Simulation summary

According to GGA-PBEsol, ordered Ba0.5Sr0.5Ag2 in Immm, No. 71 has a Debye temperature from elastic wave velocities of 180.1 K.
According to MACE-MPA-0 (machine-learned potential), Al4NPAs2 in Pm, No. 6 has a Debye temperature from elastic wave velocities of 386.3 K.
At the HSE level, PtRaBr6 in R-3m, No. 166 shows a Debye temperature from elastic wave velocities of 99.55 K.
According to GGA-PBEsol, Pb2H2O2ClBr in P3m1, No. 156 has a Debye temperature from elastic wave velocities of 177.2 K.
According to GGA-PBEsol, NaKRbSb in P63mc, No. 186 has a Debye temperature from elastic wave velocities of 173.1 K.
According to GGA-PBEsol, PtWTaTi in F-43m, No. 216 has a Debye temperature from elastic wave velocities of 316.1 K.
At the GGA-PBEsol level, Rh2Ru4MoW in Amm2, No. 38 shows a Debye temperature from elastic wave velocities of 521.3 K.
According to HISS, InLiHf2 in P4/mmm, No. 123 has a Debye temperature from elastic wave velocities of 261.7 K.